Calculated properties

compound	symmetry	system	method	remark	result
LiPdGa2	Fm-3m	+1.6% biaxial strain in the (001) plane	AM05	without LO-TO splitting	highest phonon wavenumber at q = 0 (without LO–TO splitting) 389 cm⁻¹
SnHfGeSi3N8	Pm	-	WC	doubtful	hole effective mass (harmonic mean over directions) 1.547 mₑ
monoclinic hafnium oxide	P21/c	+2% biaxial strain in the (001) plane, other dimensions held	DFT-PBE	-	hole effective mass (harmonic mean over directions) 2.297 mₑ; energy relative to the unstrained structure 14.08 meV/atom; mean in-plane stress (negative in compression) 9.329 GPa
W-Mo compound WMo	Cmmm	-	revTPSS	-	DOS within ~0.2 eV of E_F 0.519 states/eV per atom; ⟨v_F⟩ 7.784 10⁵ m/s